Simulation summary

1. (101) surface of α-cristobalite SiO2 with 4.9 Q³ silanols/nm², band of the Ga-O stretch of OH bonded to Ga (one mode per cell) at the reacting site after the step Ga-O-H* + HfCl4 → Ga-O-HfCl3* + HCl (earlier: GaMe3 binds at O-H and loses Me as CH4, then H2O replaces the grafted group's Me with OH, releasing CH4 (twice)), 1.6 nm² per periodic cell: r2SCAN+rVV10 (remark: the product may have lower forms) d_avg of the bonds involved in the stretching mode 1.794 Å, k∥ (Cartesian, interatomic, along the bond) 19.2 eV/Å²